First-principles data

crystal; symmetry; case; theory; remark; surface energy [J/m²]
ScZrCu2As3; P2_1/m; (101) facet; DFT (r2SCAN); -; 0.7
Sr2Th3Si3C; P6_3/mcm; (10-11) facet; DFT (r2SCAN); -; 1.0
AgInGeS4; Pna21; (120) surface; DFT (r2SCAN); perhaps lowered by a distortion; 0.4
LiScNiGe; F-43m; (111) facet, non-spin-polarized; r²SCAN+rVV10; may be polar; 1.6